Calculated properties

crystal & symmetry & system & method & remark & result \\
\hline
Rh₂In₃ & No. 164 & -2.4% [0001] uniaxial strain, lateral dimensions fixed & DFT-PBEsol & - & average DOS within approximately ±0.2 eV of the Fermi level 0.643 states/eV per atom; strain-induced change in total energy 9.155 meV/atom; tension-positive uniaxial stress -6.846 GPa \\
LaGa₂Sb & No. 123 & - & vdW-DF-C09 & doubtful: it includes the strain energy of another functional's geometry & E_form -0.61 eV/atom \\
AlGaSb₂O₈ & No. 3 & - & DD-r2SCANH & - & theoretical band gap 4.91 eV \\
CaIrMnSi₂ & No. 119 & - & PET-OMat-S (machine-learned potential) & - & E_form -0.70 eV/atom \\